Calculated properties

RPBE at r2SCAN's lattice predicts that a pair made of Al replacing La and Zr replacing La in hexagonal La₂O₃ (charge state -1, C1 symmetry) has a mean distance from Al to 4 O neighbours (for the defect's Al) of 1.806 Å.